r2SCAN+SOC predicts that half-Heusler BiPdYb has a calculated band gap of 0.00 eV. GGA-PBEsol predicts that monoclinic O9Pb3SnTi2 in Cm has a calculated band gap of 2.26 eV. r2SCAN meta-GGA predicts that monoclinic Eu2In3Zn in Cm has a calculated band gap of 0.00 eV. BEEF-vdW predicts that a (11-20) film of Ni2AgIn2 (about 9 Å thick, with Pd for the outermost Ag) has a calculated band gap of 0.00 eV. EV93 gives a (001)-oriented orthorhombic NiO5Ti2 surface in Cmcm (9.8 Å slab) a calculated band gap of 0.98 eV. r2SCAN+rVV10 gives orthorhombic CuNi2Ti in Pmmn a calculated band gap of 0.00 eV. GGA-PBEsol predicts that orthorhombic N3Zr4 in Cmmm has a calculated band gap of 0.00 eV. r2SCAN meta-GGA predicts that a (100)-oriented tetragonal AlInZr2 surface in I-4m2 (4.1 Å slab) has a calculated band gap of 0.00 eV. HSE06 hybrid DFT gives a (110)-oriented monoclinic AgO2Pt surface in C2/m (8.8 Å slab) a calculated band gap of 0.58 eV. DFT-LDA predicts that NaCl-type MgTe has a calculated band gap of 0.36 eV. In the lab, MgTe (phase not stated) shows a band gap of 3.49 eV. r2SCAN meta-GGA predicts that rhombohedral Cr3Ge2V3 in R32 has a calculated band gap of 0.00 eV. HSE12 gives a (11-20) film of BaMgAu2 (about 14 Å thick (on the ordered crystal's own axes), with Ag for the outermost Au) a calculated band gap of 0.00 eV. r2SCAN+SOC gives rhombohedral Ca4ClIN2 in R-3m a calculated band gap of 2.50 eV. r2SCAN meta-GGA gives monoclinic Mo6Nb in C2/m a calculated band gap of 0.00 eV. DFT-LDA gives a (110)-oriented cubic MnTa surface in Pm-3m (12.8 Å slab) a calculated band gap of 0.00 eV. HSE06 hybrid DFT gives a (110)-oriented tetragonal AlCu4 surface in I4/m (12.2 Å slab) a calculated band gap of 0.00 eV. r2SCAN meta-GGA gives triclinic Bi2O5Rb2 in P1 (remark: doubtful: the cells may differ in a second way, such as a distortion that only some of them made, so their differences needn't come from the stated change) a calculated band gap of 2.27 eV. GGA-PBEsol predicts that monoclinic BiBrMgS2 in C2/m has a calculated band gap of 2.23 eV. GGA-PBEsol predicts that monoclinic Ag2Cu2LaSi2 in P2/m has a calculated band gap of 0.00 eV. rMS-RPBEl gives a (100)-oriented slab of Al3IrLa (about 9 Å thick, with indium in place of the outermost aluminum) a calculated band gap of 0.00 eV. HSE12s+SOC predicts that a (11-20) film of CaZrP2 (about 9 Å thick (on the ordered crystal's own axes), with Mg for the outermost Ca) has a calculated band gap of 0.18 eV. r2SCAN+SOC gives cubic CaPtSi in P2_13 a calculated band gap of 0.00 eV. AM05 gives monoclinic BNSn2 in P2_1/m a calculated band gap of 0.00 eV. GGA-PBEsol gives the (010) surface of Zr2TiN in Immm (8.1 Å film) a calculated band gap of 0.00 eV.